First-principles data

α-cristobalite SiO2(101) with a single-silanol density of 4.9 nm⁻², band of the O-H stretch of OH bonded to Si (one mode per cell) at the reacting site after the step O-H* + SiMe3(OEt) → O-SiMe2(OEt)* + CH4, 1.6 nm² surface cell by GGA-PBEsol (remark: such values missed their lab check in r2SCAN+rVV10; the product may have lower forms) -> harmonic wavenumber 3616 cm-1
polar o-HfO2 co-doped on the cation sublattice with Sr (6.25%) and Mo (6.25%), 0 GPa, Hf28Sr2Mo2O64 quasirandom supercell, single configuration, single domain, 1-axis on the long axis, 3-axis on the polarization vector as defined from cubic fluorite by r²SCAN+rVV10 (remark: not checked against measurements; uncertain, as one strain is very soft) -> piezoelectric constant d33 -2.9 pm/V, piezoelectric constant d31 -6.2 pm/V, piezoelectric constant d32 -1.8 pm/V, piezoelectric constant d15 -3.6 pm/V, piezoelectric constant d24 8.5 pm/V
the reaction CCCCC* → CCCC* + C* on Al/Co-terminated CoAl(110) by RPBE//rev-vdW-DF2 (remark: not checked against measurements) -> reaction energy (each species adsorbed separately) -0.23 eV
m-zirconium oxide, Cl_O–Y_Zr center, charge +1, spin 1/2, on the O site with 3 Zr at a mean 2.09 Å, about C1 symmetry, nucleus: Zr with 6 O at 2.04 to 2.23 Å and 1 Cl at 2.57 Å, 4.92 Å from the atom with the most spin by HSE (remark: this charge is never the stable one; the isotropic part lacks core polarization) -> axial ⁹¹Zr hyperfine coupling b (A∥ = a + 2b) -3.45 MHz
AlN (aluminium nitride), Ca_Al–V_N center, charge +2, atom: Ca with 4 N at 2.21 to 2.86 Å, part of the defect by r²SCAN -> Bader charge of Ca (ground state) 1.41 e
4H-carborundum (P6_3mc), Be_Si–Sc_Si center, 4H polytype, charge 0, spin 1/2, on the quasi-cubic site of Si and the quasi-cubic site of Si, about C1 symmetry, nucleus: Be with 4 C at 1.76 to 1.91 Å, part of the defect, 1.91 Å from the atom with the most spin by r²SCAN on HSE06 geometries -> isotropic ⁹Be hyperfine coupling a 0.50 MHz, axial ⁹Be hyperfine coupling b (A∥ = a + 2b) -1.58 MHz, net spin on the atom (in its Voronoi cell) 0.104 electrons
aqueous cleavage of the Si-C bond of SiF3-CH2SiH3 (a cluster model of SiC or SiCO) by OH⁻ with N(CH3)4⁺, associative reaction path, 1 M etchant as a preformed complex, 3 added explicit waters by ωB97M-V/SMD//B3LYP-D4 (remark: this method missed its lab check; no saddle was found, so a constrained structure stands in for it) -> electronic energy of the first transition state relative to the separated reactants (Si-O forms and H transfer) -24.6 kJ/mol
hydroxylated α-Al2O3(0001) surface (15.3 bridging OH nm⁻²), reaction O-H* + Fe(iPr-amd)2 → O-Fe(iPr-amd)* + HiPr-amd (first ligand exchange; iPr-amd = N,N'-diisopropylacetamidinato), 1.37 nm² supercell by HSE06-D3(BJ)//r²SCAN+rVV10 (remark: r2SCAN+rVV10 missed its lab check on barriers; crowded by its periodic images) -> activation barrier (from the adsorbed state) 0.34 eV, transition-state energy (relative to the separated reactants) -1.18 eV, reverse barrier (from the adsorbed products) 0.41 eV
bare (0001) face of beta-Si3N4, surface N atom (bonded to 2 Si, and to Ta of the adsorbate; 0.1 Å below the adsorbate-free surface's top heavy atom) beside reacted Ta(NMe2)5 (split into C8H23N4Ta (on N and Si), H (on N) and C2H6N (on Si)), at a coverage of 0.67/nm² by r²SCAN+rVV10 (remark: the surface is metastable, as it has a lower form; other products may be lower) -> shortest bond length N-Si 1.68 Å, longest bond length N-Si 1.78 Å, bond length N-Ta (to the adsorbate) 2.55 Å
dissociation of adsorbed RuCl2(CO)3 to adsorbed RuCl2(CO)2 and CO on the Ru(0001) surface with C2H5 preadsorbed at a coverage of 3.9 nm⁻², supercell area of 1.02 nm² by harmonic transition-state theory on rev-vdW-DF2 (remark: this method missed its lab check on clean surfaces' barriers; may be too fast, as any rise to the separated fragments isn't counted) -> log10 of the forward rate constant in s⁻¹ (200 °C) 7.8, log10 of the forward rate constant in s⁻¹ (300 °C) 8.7, log10 of the forward rate constant in s⁻¹ (400 °C) 9.3, log10 of the reaction probability per collision from the gas (300 °C, if the layer doesn't block it) 0.0
gallium interstitial in amorphous HfO2, q = +1, ensemble mean over amorphous models, lowest-energy site in each by r²SCAN (remark: this method missed its lab check; a learned potential made the glass) -> distance from Ga to its nearest atom 1.94 Å
bixbyite yttrium(III) oxide, Zn_Y, q = -2, S = 1/2, 6-fold coordinated Y site with a mean O–Y distance of 2.28 Å, approximate C1 symmetry by HSE (remark: this charge is never the stable one) -> net spin on all the O atoms 0.38 electrons, net spin on all the Y atoms 0.28 electrons, net spin on all the Zn atoms 0.34 electrons
GaAs (gallium(III) arsenide), As_Ga–Sn_Ga center, charge 0, spin 1/2, about Cs symmetry, nucleus: As with 3 As at 2.51 Å, part of the defect and with the most spin by PBEsol on HSE06 geometries (remark: the isotropic part lacks core polarization; in a test radical the isotropic part was over 25% off the all-electron value) -> isotropic ⁷⁵As hyperfine coupling a 719 MHz, axial ⁷⁵As hyperfine coupling b (A∥ = a + 2b) 105 MHz
MoS2 (molybdenum(IV) sulfide), S PKA, 2H polytype, bonded to 3 Mo, 150-atom supercell at 0 K, r2SCAN+rVV10 lattice, recoil along [-0.11 -0.89 1 -0.55], 104° off a bond direction, passing 1.1 Å from the S atom 4.7 Å ahead, single trajectory at 14.3 eV recoil by HSE06 on r²SCAN geometries (remark: not checked against measurements) -> potential energy over the perfect crystal's (at the trajectory's highest frame) 11.29 eV
substitutional Hf on the Nb site in amorphous Ni60Nb40, averaged over the different sites by RPBE on r²SCAN geometries (remark: not checked against measurements; a learned potential made the glass; only 2 sites gave a value; sites were chosen for an easy hop of the host's atom) -> binding energy to a neighbouring Nb vacancy (positive if they attract) 0.12 eV, barrier to hop into a neighbouring Nb vacancy 0.53 eV
ZrSiO4 (I41/amd), Al on Si's site, charge 0, spin 1/2, about Cs symmetry, nucleus: Al with 4 O at 1.70 to 1.82 Å, part of the defect, 1.82 Å from the atom with the most spin by r²SCAN on HSE06 geometries (remark: a lower, rearranged state exists) -> net spin on the atom (in its Voronoi cell) -0.009 electrons
(2×1) phase of Cl-covered Ge(001), reaction P(SiH3)3(g) + Cl* → P(SiH3)2* + SiH3Cl(g) (exchange with a surface group; the two bonds swap partners) at a surface Sn atom next to Ge, 2.56 nm² supercell by r²SCAN+rVV10 (remark: not checked against measurements) -> activation barrier (from the adsorbed state) 0.75 eV, transition-state energy (relative to the separated reactants) 0.20 eV, reverse barrier (from the adsorbed products) 0.73 eV, overall barrier (largest rise from any state to a later one, desorption included) 0.75 eV
clean C54-TiSi2(001), O atom (bonded to Mo, and to Ti of the surface) of intact adsorbed MoOCl4, at a coverage of 0.64/nm² by PBEsol ΔSCF on r²SCAN+rVV10 geometries (remark: not checked against measurements; the thin slab distorts; the surface is metastable, as it has a lower form; partly dissociated, with a bond stretched by over 18%; at best metastable, as a reacted form is lower) -> core-level O 1s binding-energy shift (relative to O bonded to Mo in gaseous MoOCl4, after adding the adsorbate-free surface's work function) -5.67 eV
a 5-atom Mn cluster on hydroxylated monoclinic HfO2(-111), with 2.3 terminal OH and 2.3 bridging OH per nm², unreacted with the surface by rev-vdW-DF2 (remark: the same calculation in r2SCAN+rVV10 missed its lab check; rests on an intact structure that is metastable against reacting with the surface) -> energy of the heaped or upright form less the flat-lying form -1.11 eV
SiH2N(CH3)2* dissociation to SiHN(CH3)2* + H* over Si-terminated HfSi(210) (lattice constants b < c < a) by RPBE//rev-vdW-DF2 -> activation barrier from the adsorbed reactant 0.30 eV
amorphous In-Ga-Zn-O (In:Ga:Zn = 1:3:2), O atom (neighbours Ga at 1.88 Å (which has 4 O), Ga at 1.90 Å (3 O), Ga at 1.91 Å (4 O); 1.79 Å from the defect) at an O vacancy (charge +1; the missing O was bonded to 3 Ga; nearest metals Ga at 2.1 Å, Ga at 2.5 Å, Ga at 2.6 Å, Zn at 2.7 Å and Ga at 3.5 Å) by LAK on r²SCAN geometries (remark: not checked against measurements; a learned potential made the glass; this form is never the stable one in HSE06) -> isotropic ¹⁷O hyperfine coupling -82.0 MHz, principal ¹⁷O hyperfine value (smallest in size) -70.0 MHz, principal ¹⁷O hyperfine value (middle in size) -70.0 MHz, principal ¹⁷O hyperfine value (largest in size) -104 MHz
the aqueous cleavage of the Si-O bond of SiH3-OH by water, 3 further explicit waters, in pure water, associative path by LC-ωPBE-D3(BJ)/SMD//B3LYP-D4 (remark: this method missed its lab check; the change with temperature is unreliable) -> log10 of the Eyring rate per bond in s⁻¹ (80 °C, in pure water) -1.8, log10 of the Eyring rate per bond in s⁻¹ (160 °C, in pure water) -0.5
amorphous In-Ga-Zn-O (In:Ga:Zn = 3:1:1), O atom (bonded to 2 In, 1 Ga and 1 Zn; 3.51 Å from the defect) at an O vacancy (charge 0; the missing O was bonded to 2 In and 2 Zn; nearest metals Zn at 1.5 Å, In at 1.9 Å, In at 2.3 Å, Zn at 2.3 Å and Zn at 3.5 Å) by r²SCAN (remark: not checked against measurements; a learned potential made the glass; it may ionize in a larger cell; with the core hole its sign may differ) -> initial-state O 1s binding-energy shift (relative to its element's mean in the defect-free film) 0.47 eV, initial-state O 1s binding-energy shift (relative to the same atom without the defect) -0.01 eV
S on O's site near the interface of amorphous HfO2 on monolayer MoS2, 1.2 Å into the amorphous HfO2 from interface 1, at a site bonded to 3 Hf by HSE06+D3(BJ) (remark: one site in one model; a metastable level; includes a wider rearrangement of the stack; this method missed its lab check) -> transition level below conduction band of monolayer MoS2 (+1/0) 1.45 eV, transition level above valence band of amorphous HfO2 (+1/0) 1.50 eV, transition level below conduction band of amorphous HfO2 (+1/0) 4.06 eV
CHCHC adsorbed on Si/Ti-terminated Ti5Si3(0001) by rev-vdW-DF2 (remark: this method missed its lab check; the program warned about an electronic state) -> formation energy (against CH4(g) and H2(g)) 2.03 eV
GaN:In (P6_3mc, N_In = 6.1×10²⁰ cm⁻³, substitutional on 1.39% of the Ga sublattice), regularly spaced neutral dopants, constrained to the pristine r2SCAN cell, no SO coupling by LAK on r²SCAN geometries (remark: not checked against measurements) -> shift of the valence band edge on doping (aligned at the host's cores) 0.005 eV, spectral weight kept by the valence band edge 99 %, share of the valence band edge on In 0.6 %, shift of the conduction band edge on doping (aligned at the host's cores) -0.018 eV, spectral weight kept by the conduction band edge 100 %, share of the conduction band edge on In 1.4 %
interstitial H near the interface of orthorhombic HfO2(100) on amorphous Al2O3, 3.5 Å into the amorphous Al2O3 from interface 1, bonded to 1 O at charge +1, bonded to 2 Al at charge -1 by r²SCAN (remark: one site in one model; a metastable level in HSE06; the same calculation in HSE06 missed its lab check) -> transition level above valence band of orthorhombic HfO2 (0/-1) 1.77 eV
Nb4N3 (I4/mmm), Cr diffusion by exchange with a vacancy, occupying the Nb lattice site, associated with a missing Nb atom by optB86b-vdW on r²SCAN geometries (remark: not checked against measurements) -> solute-vacancy binding energy (positive if they attract) 0.09 eV
ordered Mg0.75Cd0.25Te (P-43m), Bi_Cd, alloy with an ordered atomic arrangement by HSE (remark: spin-orbit coupling matters here, and is left out; the host's gap may be too narrow) -> transition level above valence band (+1/0) 1.84 eV, transition level below conduction band (+1/0) 0.91 eV, transition level above valence band (0/-1) 2.22 eV, transition level below conduction band (0/-1) 0.53 eV
diamond cubic Si (Fd-3m), Sn on Si's site next to interstitial Ni, charge +1, spin 1/2, about Cs symmetry, nucleus: Si with 3 Si at 2.34 to 2.36 Å, 1 Ni at 2.38 Å and 1 Sn at 2.66 Å, 2.38 Å from the atom with the most spin, mean of 2 alike by PBEsol on HSE06 geometries (remark: sensitive to the k-mesh) -> net spin on the atom (in its Voronoi cell) 0.026 electrons
GaN (gallium(III) nitride), W_Ga, charge +1, spin 1, about C3v symmetry, nucleus: W with 4 N at 1.98 to 2.03 Å, part of the defect and with the most spin by PBEsol on HSE06 geometries -> net spin on the atom (in its Voronoi cell) 1.331 electrons
rutile titania, Zn_Ti, charge -1, spin 1/2, about Cs symmetry, nucleus: O with 3 Ti at 1.91 to 2.04 Å, 2.77 Å from the atom with the most spin, mean of 2 alike by HSE (remark: this charge is never the stable one) -> principal ¹⁷O hyperfine value (smallest in size) 0.15 MHz, principal ¹⁷O hyperfine value (middle in size) 0.21 MHz, principal ¹⁷O hyperfine value (largest in size) -9.58 MHz, core-polarization part of the isotropic ¹⁷O hyperfine coupling 2.59 MHz